Relaxed structures from a DFT study of interstitial N in HfZrO4 (Pc)

They can include metastable forms and reference structures, such as a clean host or a free molecule. Learned potentials proposed many of the starting structures, and made any amorphous part.

A periodic cell (Hf24NO96Zr24, charge -3), relaxed in HSE06:
145
Lattice="-5.2731 -10.1022 5.0861 -5.25 5.0511 -10.1482 5.2808 -5.0511 -10.1641" pbc="T T T"
Zr -0.155 -1.192 -17.756
O -1.416 -4.868 -16.498
O -1.397 0.205 -16.473
O -0.692 -2.17 -15.927
Hf 0.2 -3.881 -15.257
Hf -2.444 -6.231 -15.234
Hf -2.467 -1.15 -15.224
O -3.817 -5.249 -13.956
O -1.196 -4.856 -13.971
O -1.141 0.172 -13.966
O -3.745 -0.133 -13.928
O 0.734 -2.886 -13.453
O -4.535 -7.93 -13.384
O -1.911 -7.227 -13.416
O -4.547 -2.888 -13.445
O -1.921 -2.175 -13.414
Zr -2.765 -8.922 -12.675
Zr -5.413 -6.249 -12.683
Zr -0.142 -6.194 -12.699
Zr 2.477 -3.974 -12.686
Zr -2.783 -3.87 -12.704
Zr -0.114 -1.203 -12.717
Zr -2.723 1.2 -12.674
O -4.036 -10.284 -11.409
O -1.411 -9.925 -11.393
O -4.056 -5.234 -11.41
O 1.102 -5.106 -11.406
O -1.459 -4.871 -11.415
O -4.006 -0.188 -11.409
O -1.358 0.184 -11.428
O 3.958 -4.67 -11.349
O -3.326 -7.909 -10.873
O -5.965 -7.247 -10.866
O -0.676 -7.244 -10.886
O -3.379 -2.834 -10.931
O 1.924 -2.83 -10.902
O -6 -2.184 -10.853
O -0.72 -2.188 -10.931
O -3.264 2.133 -10.775
Hf 2.828 -6.215 -10.156
Hf -5.086 -3.87 -10.151
Hf -2.452 -1.16 -10.2
Hf -2.432 -11.31 -10.125
Hf -5.069 -8.928 -10.147
Hf 0.165 -8.94 -10.09
Hf -2.434 -6.234 -10.144
Hf 0.156 -3.826 -10.127
Hf -5.045 1.156 -10.117
O -3.802 -10.278 -8.884
O -3.802 -5.215 -8.885
O 1.428 -5.223 -8.888
O -6.432 -4.871 -8.872
O -1.181 -4.877 -8.875
O 4.071 -4.87 -8.86
O -3.817 -0.19 -8.894
O -6.46 0.169 -8.88
O -1.209 0.212 -8.922
O -1.198 -9.967 -8.849
O -1.915 -2.205 -8.487
O -1.92 -7.25 -8.376
O -4.562 -2.862 -8.386
O 0.758 -2.822 -8.407
O -1.924 -12.336 -8.32
O -4.537 -7.915 -8.346
O -7.135 -7.223 -8.348
O 3.323 -7.211 -8.258
O -7.209 -2.189 -8.339
O -4.559 2.159 -8.282
O 0.646 -7.963 -8.231
Zr -0.149 -1.146 -7.696
Zr -0.158 -11.329 -7.577
Zr -2.769 -8.915 -7.596
Zr 2.456 -8.91 -7.621
Zr -5.392 -6.221 -7.606
Zr -8.062 -3.901 -7.609
Zr 2.437 -3.881 -7.571
Zr -2.758 -3.843 -7.613
Zr -5.422 -1.205 -7.597
Zr -2.783 1.195 -7.614
Zr -0.15 -6.213 -7.55
O -4.074 -0.14 -6.39
O -1.394 0.189 -6.358
O -4.042 -10.281 -6.349
O 1.222 -10.292 -6.33
O -1.423 -9.933 -6.325
O -9.274 -5.272 -6.34
O -4.052 -5.228 -6.328
O 1.221 -5.246 -6.329
O -6.657 -4.854 -6.325
O -1.477 -4.895 -6.333
O -0.755 -2.255 -6.136
O -3.442 -2.796 -5.932
O -3.353 -7.903 -5.809
O 1.922 -7.923 -5.769
O -0.747 -7.291 -5.818
O -5.976 -7.231 -5.808
O -8.613 -2.861 -5.793
O 1.869 -2.835 -5.758
O -5.996 -2.187 -5.78
O -3.337 2.19 -5.792
O -0.665 -12.235 -5.711
Hf 0.209 -13.998 -5.073
Hf -2.446 -11.306 -5.058
Hf -5.074 -8.909 -5.094
Hf 0.169 -8.94 -5.089
Hf -7.724 -6.224 -5.068
Hf -5.061 -3.881 -5.061
Hf -2.374 -1.257 -5.114
Hf -2.452 -6.219 -5.018
Hf 0.032 -3.69 -4.863
O -1.041 -5.146 -3.871
O -3.861 -0.212 -3.869
O -3.824 -10.247 -3.835
O -1.19 -9.929 -3.794
O -9.086 -5.228 -3.79
O -3.788 -5.156 -3.793
O -6.447 -4.86 -3.79
N -1.518 -2.644 -3.83
O -1.236 0.143 -3.819
O -4.569 -7.893 -3.283
O -4.555 -2.831 -3.257
O -1.943 -12.28 -3.222
O -1.943 -7.287 -3.231
O -7.195 -7.201 -3.227
O 0.838 -2.822 -3.113
Zr -2.797 -8.924 -2.516
Zr -0.112 -6.272 -2.511
Zr -5.39 -6.207 -2.511
Zr -0.405 -1.283 -2.456
Zr -2.757 -3.588 -2.426
O -2.444 -1.534 -2.027
O -4.071 -10.281 -1.285
O -1.382 -4.809 -1.283
O -1.429 -9.918 -1.248
O -4.062 -5.221 -1.229
O -3.374 -7.894 -0.713
O -5.976 -7.243 -0.697
O -0.603 -2.136 -0.503
O -3.332 -2.999 -0.37
Hf -2.467 -11.285 0.013
Hf -5.091 -8.944 0.023
Hf -2.473 -6.185 -0.013
O -3.808 -10.245 1.219
O -3.863 -5.28 1.309
O -4.593 -7.953 1.842

A periodic cell (Hf24NO96Zr24, charge +1), relaxed in HSE06:
145
Lattice="-5.2731 -10.1022 5.0861 -5.25 5.0511 -10.1482 5.2808 -5.0511 -10.1641" pbc="T T T"
Zr -0.127 -1.167 -17.785
O -1.41 -4.871 -16.478
O -1.376 0.193 -16.506
O -0.702 -2.193 -15.972
Hf -2.473 -6.237 -15.217
Hf 0.183 -3.879 -15.227
Hf -2.417 -1.182 -15.221
O -1.186 -4.891 -13.951
O -3.814 -0.193 -13.964
O -1.185 0.203 -13.982
O -3.801 -5.209 -13.895
N -5.442 -7.625 -13.801
O -2.026 -7.243 -13.394
O -4.557 -2.894 -13.369
O 0.706 -2.869 -13.43
O -1.903 -2.165 -13.431
Zr -0.147 -6.235 -12.676
Zr -2.734 -3.831 -12.653
Zr 2.478 -3.844 -12.715
Zr -0.136 -1.163 -12.71
Zr -2.768 1.18 -12.677
Zr -2.719 -8.962 -12.62
O -4.78 -8.028 -12.649
Zr -5.359 -5.998 -12.485
O 3.835 -4.931 -11.49
O -3.998 -10.331 -11.415
O -1.373 -9.928 -11.412
O 1.227 -5.236 -11.423
O -1.378 -4.859 -11.399
O -4.024 -0.172 -11.414
O -1.375 0.191 -11.424
O -3.954 -5.161 -11.314
O -0.699 -7.24 -10.869
O 1.915 -2.858 -10.89
O -0.703 -2.189 -10.893
O -3.333 2.182 -10.86
O -3.331 -2.816 -10.85
O -5.96 -2.163 -10.832
O -3.257 -7.959 -10.727
O -5.944 -7.09 -10.644
Hf -2.462 -11.292 -10.165
Hf -5.066 -8.882 -10.172
Hf 2.806 -6.272 -10.173
Hf 0.195 -3.867 -10.162
Hf 0.191 -8.935 -10.149
Hf -2.414 -6.213 -10.102
Hf -5.059 -3.8 -10.053
Hf -2.422 -1.154 -10.135
Hf -5.072 1.178 -10.145
O 4.047 -4.93 -8.959
O -3.847 -10.28 -8.893
O -1.21 -9.917 -8.898
O 1.411 -5.285 -8.893
O -1.17 -4.863 -8.864
O -3.815 -0.165 -8.871
O -6.454 0.191 -8.866
O -1.17 0.186 -8.887
O -3.812 -5.214 -8.833
O -6.467 -4.832 -8.841
O -1.941 -12.287 -8.41
O 0.836 -2.849 -8.367
O -4.545 2.225 -8.367
O -4.576 -7.937 -8.291
O 0.7 -7.943 -8.335
O -7.232 -7.194 -8.263
O -1.92 -7.209 -8.297
O 3.33 -7.242 -8.345
O -4.536 -2.842 -8.295
O -7.191 -2.173 -8.324
O -1.878 -2.196 -8.349
Zr -0.162 -11.283 -7.644
Zr -2.799 -8.912 -7.636
Zr 2.478 -8.918 -7.598
Zr -0.162 -6.268 -7.598
Zr -5.425 -6.229 -7.593
Zr 2.433 -4.003 -7.607
Zr -8.046 -3.862 -7.597
Zr -2.766 -3.865 -7.57
Zr -5.436 -1.16 -7.582
Zr -0.137 -1.186 -7.611
Zr -2.78 1.194 -7.6
O -1.407 -9.911 -6.353
O -9.294 -5.306 -6.38
O -1.41 0.168 -6.356
O -4.012 -10.298 -6.343
O 1.201 -10.303 -6.31
O 1.241 -5.253 -6.345
O -4.045 -5.237 -6.313
O -6.686 -4.855 -6.304
O -1.398 -4.879 -6.322
O -4.055 -0.185 -6.329
O -0.843 -12.371 -6
O -3.339 -7.925 -5.785
O 1.912 -7.916 -5.779
O -5.984 -7.227 -5.759
O -0.705 -7.247 -5.769
O -8.699 -2.864 -5.766
O -3.358 -2.859 -5.781
O 1.947 -2.861 -5.842
O -6.023 -2.198 -5.772
O -0.709 -2.207 -5.81
O -3.358 2.167 -5.796
Hf 0.072 -14.071 -5.292
Hf -2.455 -11.237 -5.155
Hf -5.082 -8.915 -5.081
Hf -7.735 -6.216 -5.054
Hf -2.452 -6.236 -5.06
Hf -5.097 -3.876 -5.06
Hf 0.183 -3.885 -5.074
Hf -2.46 -1.17 -5.078
Hf 0.182 -8.929 -5.045
O -3.806 -10.326 -3.808
O -1.239 -9.947 -3.808
O -3.832 -5.236 -3.795
O -9.131 -5.067 -3.832
O -6.463 -4.877 -3.781
O -1.193 -4.875 -3.804
O -3.832 -0.177 -3.804
O -1.201 0.168 -3.834
O -1.605 -12.501 -3.32
O -4.569 -7.94 -3.272
O 0.715 -2.884 -3.305
O -1.94 -2.201 -3.288
O -7.222 -7.203 -3.241
O -1.93 -7.228 -3.249
O -4.595 -2.874 -3.249
Zr -0.171 -1.226 -2.588
Zr -2.812 -8.906 -2.54
Zr -5.413 -6.247 -2.527
Zr -0.152 -6.23 -2.522
Zr -2.795 -3.884 -2.532
O -4.048 -10.279 -1.262
O -4.05 -5.245 -1.251
O -1.419 -4.87 -1.26
O -1.426 -9.856 -1.23
O -3.364 -7.896 -0.73
O -6.001 -7.254 -0.738
O -3.364 -2.885 -0.723
O -0.731 -2.21 -0.748
Hf -5.096 -8.922 0.003
Hf -2.463 -6.223 0.011
Hf -2.48 -11.28 0.057
O -3.853 -10.262 1.269
O -3.838 -5.228 1.281
O -4.572 -7.924 1.806

A periodic cell (Hf24NO96Zr24, charge +3), relaxed in HSE06:
145
Lattice="-5.2731 -10.1022 5.0861 -5.25 5.0511 -10.1482 5.2808 -5.0511 -10.1641" pbc="T T T"
Zr -0.12 -1.263 -17.703
O -1.396 -4.877 -16.475
O -1.415 0.137 -16.446
O -0.699 -2.216 -15.906
Hf -4.998 -9.078 -15.158
Hf -2.432 -6.255 -15.218
Hf 0.204 -3.899 -15.211
Hf -2.435 -1.199 -15.176
O -3.805 -5.219 -13.957
O -3.813 -0.172 -13.959
O -1.184 0.184 -13.952
O -1.168 -4.872 -13.939
O -4.576 -7.923 -13.411
O -1.916 -7.216 -13.398
O -4.516 -2.855 -13.422
O 0.79 -2.873 -13.372
O -1.883 -2.182 -13.392
Zr 2.554 -3.928 -12.792
Zr -2.771 -8.904 -12.674
Zr -5.323 -6.186 -12.67
Zr -0.124 -6.221 -12.664
Zr -2.753 -3.863 -12.675
Zr -0.14 -1.184 -12.708
Zr -2.761 1.186 -12.679
O -4.043 -10.275 -11.405
O -1.413 -9.903 -11.425
O -4.037 -5.229 -11.416
O 1.259 -5.071 -11.405
O -1.411 -4.864 -11.388
O 3.909 -4.874 -11.44
O -4.023 -0.195 -11.412
O -1.392 0.165 -11.405
O -6.05 -7.298 -11.038
O -3.366 -7.891 -10.876
O -0.706 -7.213 -10.865
O -3.305 -2.865 -10.865
O -5.987 -2.203 -10.893
O -0.564 -2.199 -10.862
O -3.324 2.175 -10.876
O 2.391 -2.747 -10.729
Hf -2.458 -11.274 -10.15
Hf -5.109 -8.921 -10.168
Hf 0.192 -8.895 -10.178
Hf 2.865 -6.252 -10.137
Hf -2.459 -6.226 -10.15
Hf 0.117 -3.92 -10.063
Hf -5.073 -3.844 -10.135
Hf -2.423 -1.178 -10.136
Hf -5.058 1.162 -10.147
O -3.841 -10.273 -8.887
O -1.209 -9.895 -8.936
O 1.442 -5.261 -8.872
O -3.826 -5.218 -8.891
O -6.466 -4.865 -8.909
O -1.193 -4.889 -8.868
O -3.8 -0.195 -8.884
O -6.45 0.162 -8.875
O -1.178 0.164 -8.87
O 4.107 -4.998 -8.807
O -4.558 -7.882 -8.387
O 3.343 -7.294 -8.351
O -7.171 -7.241 -8.389
O -1.886 -2.213 -8.359
O -1.894 -12.254 -8.293
O 0.699 -7.95 -8.335
O -1.925 -7.207 -8.344
O -4.557 -2.868 -8.345
O 0.759 -2.874 -8.346
O -7.197 -2.177 -8.336
O -4.544 2.154 -8.336
Zr -0.116 -11.202 -7.728
Zr -2.824 -8.856 -7.683
Zr 2.498 -8.946 -7.608
Zr -0.157 -6.28 -7.587
Zr -5.428 -6.193 -7.63
Zr -2.791 -3.871 -7.594
Zr -8.057 -3.85 -7.591
Zr -5.415 -1.19 -7.59
Zr -0.149 -1.199 -7.584
Zr -2.772 1.176 -7.603
Zr 2.433 -3.996 -7.525
O -1.347 -9.796 -6.42
O 1.204 -10.329 -6.339
O -4.062 -10.231 -6.35
O -9.269 -5.293 -6.32
O -4.04 -5.254 -6.335
O 1.227 -5.247 -6.333
O -6.668 -4.86 -6.346
O -1.411 -4.867 -6.335
O -4.044 -0.186 -6.329
O -1.408 0.175 -6.332
O 1.893 -2.845 -5.862
O -3.319 -7.962 -5.758
O 1.931 -7.919 -5.809
O -5.984 -7.231 -5.832
O -0.697 -7.21 -5.767
O -8.664 -2.881 -5.764
O -3.366 -2.862 -5.813
O -6.005 -2.207 -5.794
O -0.726 -2.201 -5.805
O -3.351 2.191 -5.785
O -0.757 -12.159 -5.543
Hf -2.529 -10.779 -5.113
Hf 0.236 -8.881 -5.079
Hf -7.701 -6.238 -5.072
Hf -2.461 -6.219 -5.063
Hf -5.091 -3.881 -5.064
Hf 0.162 -3.876 -5.062
Hf -2.459 -1.201 -5.091
Hf -5.149 -8.858 -5.033
N -1.695 -12.992 -4.921
O -1.206 -9.875 -3.808
O -9.083 -5.242 -3.788
O -3.833 -5.209 -3.806
O -6.472 -4.868 -3.807
O -1.202 -4.86 -3.807
O -3.826 -0.206 -3.809
O -1.214 0.186 -3.818
O -1.96 -12.4 -3.68
O -3.841 -10.19 -3.748
O -4.57 -7.872 -3.25
O -7.179 -7.249 -3.278
O -4.568 -2.854 -3.261
O 0.722 -2.868 -3.288
O -1.916 -2.175 -3.278
O -1.931 -7.198 -3.247
Zr -5.433 -6.2 -2.513
Zr -0.147 -6.215 -2.538
Zr -2.789 -3.856 -2.537
Zr -0.143 -1.204 -2.541
Zr -2.797 -8.82 -2.443
O -1.415 -9.944 -1.286
O -4.039 -5.209 -1.256
O -1.402 -4.85 -1.259
O -4.056 -10.27 -1.235
O -3.371 -7.889 -0.68
O -5.996 -7.222 -0.693
O -3.375 -2.806 -0.743
O -0.71 -2.199 -0.723
Hf -2.479 -11.266 0.002
Hf -5.108 -8.914 0.02
Hf -2.434 -6.203 0.006
O -3.85 -10.261 1.282
O -3.856 -5.234 1.258
O -4.599 -7.906 1.853

A periodic cell (Hf24NO96Zr24, charge +4, net moment 1 μB), relaxed in HSE06:
145
Lattice="-5.2731 -10.1022 5.0861 -5.25 5.0511 -10.1482 5.2808 -5.0511 -10.1641" pbc="T T T"
Zr -0.139 -1.167 -17.786
O -1.38 -4.886 -16.485
O -1.394 0.184 -16.483
O -0.698 -2.202 -15.979
Hf -2.42 -6.238 -15.214
Hf 0.17 -3.835 -15.188
Hf -2.375 -1.224 -15.226
O -3.808 -5.202 -14.011
O -1.168 -4.896 -13.942
O -3.696 -0.2 -13.876
O -1.152 0.173 -13.94
O -4.538 -7.912 -13.438
O -1.886 -7.261 -13.437
O -4.537 -2.851 -13.425
O 0.73 -2.811 -13.413
O -1.882 -2.219 -13.44
Zr -2.79 -8.926 -12.678
Zr -5.413 -6.254 -12.698
Zr -0.129 -6.241 -12.656
Zr -2.763 -3.887 -12.683
Zr -0.129 -1.169 -12.668
Zr 2.49 -3.739 -12.565
Zr -2.682 1.219 -12.585
O -4.049 -5.235 -11.479
O -4.038 -10.307 -11.41
O -1.399 -9.933 -11.423
O 1.215 -5.207 -11.364
O -1.41 -4.884 -11.388
O 3.868 -4.869 -11.409
O -4.016 -0.19 -11.369
O -1.374 0.176 -11.379
O -3.357 -7.929 -10.899
O -0.709 -7.278 -10.906
O -5.989 -7.248 -10.883
O -5.987 -2.196 -10.886
O -0.72 -2.187 -10.853
O -3.339 -2.901 -10.82
O 1.896 -2.824 -10.815
O -3.322 2.181 -10.822
Hf 0.186 -8.974 -10.195
Hf -2.432 -6.297 -10.193
Hf 2.814 -6.22 -10.151
Hf -5.139 -3.911 -10.228
Hf -2.456 -11.276 -10.141
Hf -5.088 -8.935 -10.14
Hf 0.163 -3.864 -10.113
Hf -2.46 -1.187 -10.132
Hf -5.077 1.183 -10.125
O -3.899 -5.311 -9.009
O -3.81 -10.263 -8.891
O -1.178 -9.915 -8.9
O 1.438 -5.225 -8.86
O -6.465 -4.859 -8.877
O 4.064 -4.854 -8.892
O -6.461 0.187 -8.881
O -1.201 0.205 -8.892
O -1.219 -4.9 -8.83
O -3.83 -0.193 -8.83
O 0.745 -7.938 -8.409
O -1.887 -7.235 -8.366
O 3.345 -7.236 -8.367
O -4.564 -2.871 -8.393
O -1.923 -12.228 -8.311
O -4.54 -7.914 -8.335
O -7.161 -7.226 -8.335
O 0.689 -2.869 -8.296
O -7.171 -2.167 -8.338
O -1.899 -2.191 -8.33
O -4.546 2.177 -8.319
Zr -2.917 -3.916 -7.944
Zr -0.056 -6.34 -7.675
Zr -0.115 -1.114 -7.731
Zr -0.127 -11.263 -7.619
Zr -2.773 -8.923 -7.638
Zr 2.516 -8.942 -7.622
Zr -5.419 -6.24 -7.606
Zr -8.043 -3.852 -7.597
Zr 2.491 -3.856 -7.612
Zr -5.43 -1.159 -7.606
Zr -2.793 1.197 -7.59
O 1.237 -10.268 -6.358
O -4 -5.079 -6.418
O -4.007 -10.269 -6.336
O -1.367 -9.848 -6.336
O 1.239 -5.262 -6.313
O -9.304 -5.228 -6.314
O -6.686 -4.883 -6.316
O -1.48 -4.37 -6.26
O -4.04 -0.204 -6.252
O -1.362 0.126 -6.324
O 1.886 -7.885 -5.85
O -3.002 -2.767 -5.869
O -0.736 -12.291 -5.825
O -3.359 -7.891 -5.811
O -5.98 -7.236 -5.809
O -0.742 -7.072 -5.827
O -8.596 -2.851 -5.793
O 1.888 -2.837 -5.777
O -5.877 -2.231 -5.822
O -3.32 2.144 -5.75
N -1.802 -3.242 -5.675
O -0.847 -2.35 -5.673
Hf 0.182 -13.962 -5.073
Hf -2.414 -11.236 -5.08
Hf -5.085 -8.914 -5.092
Hf 0.202 -8.903 -5.084
Hf -7.736 -6.228 -5.045
Hf -5.181 -3.947 -5.026
Hf -2.488 -6.342 -4.938
Hf 0.482 -4.008 -4.868
Hf -2.507 -0.828 -4.882
O -3.857 -10.284 -3.817
O -1.205 -9.906 -3.811
O -9.104 -5.228 -3.793
O -3.813 -5.176 -3.834
O -6.463 -4.898 -3.789
O -1.123 -4.917 -3.832
O -1.198 0.272 -3.774
O -3.849 -0.05 -3.685
O -4.497 -2.796 -3.388
O -1.946 -12.269 -3.274
O -4.529 -7.903 -3.302
O -1.915 -2.124 -3.297
O -1.929 -7.256 -3.245
O -7.192 -7.239 -3.243
O 0.773 -2.868 -3.195
Zr -2.8 -8.955 -2.521
Zr -5.431 -6.274 -2.496
Zr -0.13 -6.25 -2.473
Zr -2.771 -3.822 -2.514
Zr -0.149 -1.161 -2.486
O -4.065 -10.326 -1.265
O -1.429 -9.923 -1.263
O -4.033 -5.238 -1.289
O -1.412 -4.863 -1.266
O -3.378 -2.834 -0.781
O -3.352 -7.919 -0.74
O -5.989 -7.255 -0.717
O -0.727 -2.199 -0.731
Hf -2.443 -11.269 0.026
Hf -5.049 -8.902 0.016
Hf -2.461 -6.222 0.002
O -3.831 -5.222 1.25
O -3.851 -10.284 1.277
O -4.544 -7.9 1.802

A periodic cell (Hf24NO96Zr24, charge +5), relaxed in HSE06:
145
Lattice="-5.2731 -10.1022 5.0861 -5.25 5.0511 -10.1482 5.2808 -5.0511 -10.1641" pbc="T T T"
Zr -0.118 -1.297 -17.654
O -1.368 -4.847 -16.471
O -1.405 0.132 -16.458
O -0.753 -2.241 -15.925
Hf 0.266 -3.876 -15.221
Hf -2.469 -1.207 -15.197
Hf -5.096 -9.252 -15.02
Hf -2.208 -6.104 -15.046
O -3.786 -5.178 -14.002
O -3.84 -0.17 -13.951
O -1.223 0.164 -13.969
O -1.087 -4.855 -13.904
O -4.518 -7.99 -13.409
O -1.852 -7.224 -13.367
O 0.798 -2.843 -13.443
O -1.906 -2.2 -13.418
O -4.526 -2.816 -13.339
Zr -5.398 -6.287 -12.675
Zr 2.511 -3.856 -12.688
Zr -0.142 -1.175 -12.688
Zr -2.771 1.19 -12.681
Zr -2.753 -8.91 -12.646
Zr -0.058 -6.243 -12.616
Zr -2.74 -3.855 -12.618
O -4.037 -10.286 -11.401
O -1.388 -9.941 -11.442
O -4.034 -5.242 -11.431
O 1.286 -5.186 -11.406
O -1.377 -4.868 -11.402
O 3.901 -4.832 -11.359
O -4.032 -0.179 -11.408
O -1.397 0.187 -11.416
O -3.347 -7.912 -10.866
O -6.019 -7.282 -10.92
O -0.696 -7.213 -10.852
O -3.337 -2.868 -10.85
O 2.044 -2.802 -10.912
O -6.024 -2.205 -10.9
O -0.682 -2.195 -10.883
O -3.341 2.17 -10.851
Hf -2.509 -11.258 -10.211
Hf -5.112 -8.951 -10.154
Hf 0.224 -8.875 -10.224
Hf 2.813 -6.233 -10.162
Hf -5.065 -3.866 -10.166
Hf -2.438 -1.171 -10.153
Hf -2.454 -6.215 -10.142
Hf 0.205 -3.859 -10.139
Hf -5.082 1.172 -10.141
O -1.357 -9.707 -9.009
O -3.86 -10.293 -8.873
O -3.829 -5.229 -8.893
O 1.46 -5.236 -8.88
O -6.427 -4.906 -8.899
O -1.173 -4.851 -8.897
O -3.847 -0.21 -8.891
O -6.496 0.141 -8.874
O -1.202 0.159 -8.883
O 4.067 -5.015 -8.794
O -1.835 -12.223 -8.361
O 0.703 -7.958 -8.35
O -4.591 -7.931 -8.36
O 3.343 -7.295 -8.365
O 0.761 -2.857 -8.377
O -7.205 -7.194 -8.327
O -1.963 -7.165 -8.292
O -4.576 -2.886 -8.333
O -7.203 -2.228 -8.347
O -1.921 -2.191 -8.349
O -4.575 2.123 -8.323
Zr -0.408 -10.953 -7.855
Zr 2.521 -8.882 -7.658
Zr -7.844 -3.999 -7.667
Zr -2.883 -8.832 -7.605
Zr -5.377 -6.243 -7.6
Zr -0.157 -6.228 -7.63
Zr -2.78 -3.874 -7.617
Zr 2.491 -3.891 -7.585
Zr -5.411 -1.199 -7.597
Zr -0.175 -1.238 -7.623
Zr -2.797 1.147 -7.647
O 1.322 -10.938 -6.37
O -1.362 -9.978 -6.364
N 0.974 -12.255 -6.348
O -4.055 -10.253 -6.312
O 1.236 -5.288 -6.329
O -9.226 -5.232 -6.303
O -4.02 -5.239 -6.336
O -6.625 -4.875 -6.325
O -1.387 -4.846 -6.344
O -4.024 -0.204 -6.326
O -1.412 0.182 -6.346
O -3.373 2.22 -5.857
O -0.237 -12.364 -5.764
O 1.851 -8.12 -5.807
O -3.361 -7.902 -5.786
O -5.968 -7.246 -5.796
O -0.723 -7.215 -5.804
O -3.346 -2.864 -5.783
O 1.905 -2.874 -5.835
O -6.011 -2.224 -5.782
O -0.714 -2.182 -5.796
O -8.612 -2.837 -5.677
Hf -2.457 -6.199 -5.091
Hf 0.181 -3.883 -5.083
Hf -2.454 -1.209 -5.057
Hf -2.561 -11.198 -4.993
Hf -5.113 -8.916 -5.036
Hf -7.674 -6.283 -5.048
Hf -5.054 -3.891 -5.048
Hf 0.098 -8.746 -4.847
O -3.838 -10.262 -3.781
O -1.214 -9.969 -3.792
O -3.832 -5.246 -3.8
O -6.467 -4.873 -3.807
O -1.223 -4.844 -3.804
O -3.787 -0.17 -3.787
O -1.152 0.259 -3.778
O -9.08 -5.321 -3.747
O -1.856 -12.381 -3.403
O -1.877 -7.28 -3.329
O -4.536 -2.871 -3.253
O 0.725 -2.818 -3.3
O -4.563 -7.941 -3.197
O -7.172 -7.262 -3.246
O -1.908 -2.136 -3.237
Zr -2.772 -3.864 -2.555
Zr -2.782 -8.881 -2.474
Zr -5.414 -6.229 -2.515
Zr -0.179 -6.156 -2.502
Zr -0.137 -1.176 -2.518
O -4.053 -10.331 -1.282
O -1.423 -9.949 -1.256
O -4.014 -5.226 -1.264
O -1.407 -4.846 -1.251
O -3.359 -2.828 -0.749
O -0.699 -2.155 -0.7
O -3.408 -7.93 -0.641
O -5.974 -7.213 -0.616
Hf -5.171 -9.025 -0.142
Hf -2.475 -11.306 -0.005
Hf -2.458 -6.234 0.006
O -3.854 -10.107 1.247
O -3.941 -5.24 1.275
O -4.43 -7.709 2.561
